DFT results

formula & space group & case & theory & remark & result \\
\hline
monoclinic zirconia & P2$_1$/c, #14 & calcium substituting for zirconium neighboring chlorine substituting for oxygen, charge 0, spin 1/2, on the O site with 3 Zr at a mean 2.09 Å, about C1 symmetry, nucleus: Zr with 7 O at 2.06 to 2.24 Å, 2.22 Å from the atom with the most spin & HSE & this charge is never the stable one; the isotropic part lacks core polarization & axial ⁹¹Zr hyperfine coupling b (A∥ = a + 2b) -0.80 MHz \\
interfacial Ga in the Cu(111)/Ta-TaN(0001) coincidence interface (Ta-terminated TaN, WC structure type) & - & 1 solute per 0.66 nm², 4:3 surface unit cell match, twist angle 30°, TaN strain -0.6% and -0.6% & GGA-PBEsol & the same calculation in r2SCAN missed its lab check; an idealized interface, with no sites tried inside the TaN; the conductor would break within itself first & Rice-Wang change in the work of separation per solute atom (negative if embrittling) (solute on the Cu fracture surface) -0.27 eV \\
C$_2$H$_4$(ads) on freestanding ML-WS$_2$ & - & adsorbed without dissociation, 0.72/nm² & r²SCAN+rVV10 & - & shortest nonbonded distance from adsorbate C to surface S 3.50 Å; largest change in C-H bond length on adsorption 0.002 Å; largest change in C-C bond length on adsorption 0.001 Å \\
reaction Ir(MeCp)(chd)* → Ir(cyclo[C(CH2)CHCHCHCH])(chd)* + H* on Ir(211) precovered with 7.7 CO per nm² & - & 1.82 nm² cell, chd: 1,3-cyclohexadiene & r²SCAN+rVV10//rev-vdW-DF2 & the same calculation in rev-vdW-DF2 missed its lab check on clean surfaces' barriers; an adsorbate's ring lies on the surface, and has nearly left its metal & activation barrier from the adsorbed reactant 0.44 eV \\
non-crystalline InGaZnO$_4$ formed by cooling at 3 kelvin per picosecond & - & O atom (neighbours Ga at 1.83 Å (which has 4 O), Zn at 1.98 Å (5 O), Zn at 2.02 Å (4 O), In at 2.24 Å (6 O); 2.24 Å from the defect) at an O vacancy (charge +2; the missing O was bonded to 2 Ga and 2 Zn; nearest metals Ga at 2.1 Å, Zn at 2.2 Å, Zn at 2.3 Å, Ga at 2.4 Å and In at 3.4 Å) & HSE06 on r²SCAN geometries & such values missed their lab check; a learned potential made the glass & quadrupole coupling C_Q of ¹⁷O -3.00 MHz; field-gradient asymmetry η 0.80 \\
reaction Ni(CH$_2$CHCH$_2$)$_2$* → Ni(CH$_2$CHCH$_2$)(CH$_2$CCH$_2$)* + H* on Ni-terminated δ-Ni$_2$Si(100) (axes b < a < c) precovered with 8.6 SiCl per nm² & - & supercell area of 1.05 nm² & harmonic transition-state theory on RPBE//rev-vdW-DF2 & the layer has a lower arrangement that the search missed; the surface itself rearranges; the layer rearranges into a higher form than its reference, and a lower one may exist; the barrier may be too low, as DFT didn't follow the whole path; the reactant is unbound in this method, so this means little & log10 of the forward rate constant in s⁻¹ (200 °C) -54.3; log10 of the forward rate constant in s⁻¹ (300 °C) -43.0; log10 of the forward rate constant in s⁻¹ (400 °C) -35.0 \\
amorphous In-Ga-Zn oxide (In:Ga:Zn = 3:1:1) & - & 12 O atoms (those within 4 Å of the defect) at an O vacancy holding one H (charge -1; as H on metal; the missing O was bonded to 4 In; nearest metals In at 2.2 Å, In at 2.3 Å, In at 2.5 Å, In at 2.6 Å and Ga at 3.5 Å) & r²SCAN & not checked against measurements; a learned potential made the glass; it may ionize in a larger cell; metals trap two of the electrons, and in HSE06 such forms are almost never as stable as charge +1; without the cell's charged background, about 0.2 eV higher per unit of positive charge & mean initial-state O 1s binding-energy shift (relative to the same atoms without the defect) 0.03 eV \\
NH$_2$/NH-terminated a-Si$_3$N$_4$ (4.3 NH$_2$ nm⁻², 4.3 NH nm⁻²) & - & etch step (*N)SiF3 + HF(g) + H2O(g) → *NH + H2O(g) + SiF4(g) (HF breaking the last Si-N back bond, with H2O as the proton's relay; once the site has reacted with 2 HF), at the silicon atom originally bound to fluorine at 1.58, 1.58 and 1.58 Å and to nitrogen at 1.67 Å, with the 1.67 Å bond being cleaved, 1.16 nm² slab model & HSE06-D3(BJ)//r²SCAN+rVV10 & one patch of a glass that a learned potential made; one site of one small amorphous model; the surface is metastable, as it has a lower form & theoretical gap of the thin slab with its surface states (before the step) 4.66 eV; highest occupied level of the slab (before the step, relative to vacuum) -5.77 eV; lowest unoccupied level of the slab (before the step, relative to vacuum) -1.10 eV \\
Ni(tmeda) adsorbed on Al-terminated NiAl(100) & - & tmeda: tetramethylethylenediamine & rev-vdW-DF2 & - & net Bader charge on the adsorbate -1.67 e; work function change on adsorption (one adsorbate per 1.0 nm²) -1.59 eV; highest harmonic wavenumber of the adsorbate 3048 cm-1 \\
sinoite (disilicon dinitride oxide) & - & aluminum substituting for silicon neighboring aluminum substituting for silicon, charge 0, spin 1, about C1 symmetry, nucleus: Al with 1 O at 1.70 Å and 3 N at 1.81 to 1.87 Å, part of the defect, 1.87 Å from the atom with the most spin & r²SCAN on HSE06 geometries & the isotropic part lacks core polarization & isotropic ²⁷Al hyperfine coupling a -12.4 MHz; axial ²⁷Al hyperfine coupling b (A∥ = a + 2b) -0.24 MHz \\
amorphous In-Ga mixed oxide with a molar In-to-Ga ratio of 2:1 & - & O atom (bonded to 2 In and 1 Ga at 1.84 to 2.21 Å), quenched structure 5, no defects & r²SCAN with semicore states & such values missed their lab check; a learned potential made the glass & quadrupole coupling C_Q of ¹⁷O 5.39 MHz \\
layered hexagonal AlN held planar, containing substitutional oxygen on 6.25% of anion sites compensated by vacancies on 2.08% of cation sites & - & clamped to the wurtzite phase's (0001) plane at +3% biaxial strain, Al47N45O3 cell & r²SCAN+rVV10 & - & effective coordination number of Al 4.2; mean bond length of Al 1.892 Å; effective coordination number of N 4.2; mean bond length of N 1.894 Å; effective coordination number of O 3.0; mean bond length of O 1.849 Å \\
a 4-atom Re cluster on Si(111), with one CH3 on each top Si atom & - & lowest form found, unreacted with the surface & HSE06+D3(BJ)//r²SCAN+rVV10 & the same calculation in r2SCAN+rVV10 missed its lab check; may include a change of the surface itself; rests on an intact structure that is metastable against reacting with the surface & binding energy per atom against isolated adatoms (positive if bound) 2.39 eV; energy to split into adsorbed clusters of 2 and 2 atoms 5.17 eV \\
reactant complex of the gas-phase protolysis Rh(EtCp)(cod) + HCl → Rh(cod)Cl + EtCpH & - & singlet; EtCpH: 1-ethylcyclopentadiene, cod: 1,5-cyclooctadiene & PBE0-D3(BJ)//ωB97X-D3(BJ) & not checked against measurements & enthalpy at 298 K relative to the separated reactants -30.3 kJ/mol \\
amorphous oxide with a metal composition of In:Ga:Zn = 10:1:1 & - & Ga atom (neighbours O at 1.84, 1.85, 1.90 and 1.91 Å; nearest metal In at 2.96 Å), quenched structure 7, no defects & LAK ΔSCF on r²SCAN geometries & not checked against measurements; a learned potential made the glass & core-level Ga 2p binding-energy shift (relative to its element's mean in the defect-free film) 0.15 eV \\
the transition state in the aqueous oxidation of the Si-Ge bond of SiH(GeH3)2-GeH3 (a cluster model of SiGe) by peracetic acid with HF & - & 3 further explicit waters, etchant at 1 mol/L, its parts already together, one-step oxidation; at this point: Si-O forms, Ge-O forms, Si-Ge breaks, O-O breaks and 2 H transfers & ωB97M-V/SMD//B3LYP-D4 & - & Si-Ge Wiberg bond order (bond to the leaving group) 0.77; intrinsic atomic orbital charge on the central Si 0.47 e; intrinsic atomic orbital charge on the leaving Ge 0.19 e; Si-O Wiberg bond order (forming bond) 0.41 \\
amorphous In-Ga-Zn oxide (In:Ga:Zn = 5:1:6) & - & O atom (bonded to 2 In and 2 Zn; 3.77 Å from the defect) at interstitial H (charge -1; as a hydroxyl; nearest metals Zn at 2.3 Å, Zn at 2.4 Å, Zn at 2.5 Å, In at 2.9 Å and Zn at 2.9 Å) & LAK on r²SCAN geometries & such values missed their lab check; a learned potential made the glass; it may ionize in a larger cell; metals trap two of the electrons, and in HSE06 such forms are almost never as stable as charge +1; includes a lasting rearrangement of the glass & quadrupole coupling C_Q of ¹⁷O 3.52 MHz \\
MeOH adsorbed on fluorinated α-Al2O3(1-102), with 8.2 terminal F and 8.2 bridging F per nm² & - & adsorbed without dissociation, 0.82/nm² & r²SCAN+rVV10 & the surface is metastable, as it has a lower form; a bond of the surface opens & net Bader charge on the adsorbate 0.03 e; vacuum level shift on adsorption -2.09 eV \\
amorphous In-Zn oxide (In:Zn = 1:3) & - & O atom (neighbours Zn at 2.00 Å (which has 4 O), Zn at 2.00 Å (4 O), Zn at 2.09 Å (4 O), In at 2.16 Å (5 O); 3.21 Å from the defect) at an O vacancy (charge 0; the missing O was bonded to 2 In and 2 Zn; nearest metals In at 1.5 Å, In at 2.0 Å, Zn at 2.5 Å, Zn at 2.9 Å and Zn at 3.0 Å), 1 eV broadening, energy scale calibrated to ZnO's measured peak & r²SCAN with half a core hole & such values missed their lab check; a learned potential made the glass; includes a lasting rearrangement of the glass & onset of the O K-edge absorption (where the cross-section reaches 0.25 Mb) 531.81 eV; centroid of the O K-edge absorption (over 528 to 548 eV) 538.38 eV; peak energy of the O K-edge absorption (1st of 3 peaks) 533.8 eV; peak energy of the O K-edge absorption (2nd of 3 peaks) 535.7 eV; peak energy of the O K-edge absorption (3rd of 3 peaks) 544.9 eV \\
AlCl3 adsorbed on F-precovered (8.6 nm⁻²) Al-terminated Al3Ta(110) & - & in-plane cell area 1.4 nm² & r²SCAN+rVV10//rev-vdW-DF2 & a rough estimate, and no saddle; the path's top lies elsewhere & energy to press the molecule through the layer, relative to the gas -0.18 eV \\
interfacial Pd in the Ru(0001)/β-Si$_3$N$_4$(0001) coincidence-lattice supercell & - & solute replacing the most compressed Ru atom, one per 1.58 nm², 25:3 surface-cell coincidence, 30° rotation, strain on Si$_3$N$_4$ 2.6% and 2.6% & r²SCAN & not checked against measurements; an idealized interface, with no sites tried inside the Si3N4 & segregation energy from a substitutional site in bulk Ru (negative if bound) -0.14 eV \\
CH3CH2I adsorbed on Mo(110) precovered with 8.9 Cl per nm² & - & 1.12 nm² cell & rev-vdW-DF2 & this method missed its lab check on clean surfaces; it binds differently on the clean surface & change in adsorption energy from the clean surface (positive if weaker) 1.08 eV \\
free-standing (100) slab of antipolar orthorhombic (Pbca) Hf$_{0.5}$Zr$_{0.5}$O$_2$ with 6 cation layers & - & indices in the a, b, c = 10.0, 5.2, 5.1 Å setting, Hf/Zr alternating plane by plane, after adsorption of 2 HF per side per 27 Å² cell & r²SCAN+rVV10 & not checked against measurements & mean bond length of F bound to 1 cation (at the surface) 1.93 Å; mean Bader charge of F bound to 1 cation (at the surface) -0.71 e; mean bond length of O bound to 4 cations (at the surface) 2.17 Å; mean Bader charge of O bound to 4 cations (at the surface) -1.34 e; mean bond length of OH bound to 2 cations (at the surface) 2.15 Å; mean Bader charge of OH bound to 2 cations (at the surface) -0.66 e \\
amorphous Ga-Zn mixed oxide with a molar Ga-to-Zn ratio of 1:1 & - & O atom (neighbours Ga at 1.86 Å (which has 3 O), Ga at 1.91 Å (4 O), Zn at 1.98 Å (4 O); 2.84 Å from the defect) at an O vacancy holding one H (charge -1; as H on metal; the missing O was bonded to 1 Ga and 3 Zn; nearest metals Ga at 1.8 Å, Zn at 2.6 Å, Zn at 2.6 Å, Zn at 2.7 Å and Ga at 2.8 Å) & LAK on r²SCAN geometries & such values missed their lab check; a learned potential made the glass; metals trap two of the electrons; includes a lasting rearrangement of the glass & quadrupole coupling C_Q of ¹⁷O 5.36 MHz; field-gradient asymmetry η 0.50 \\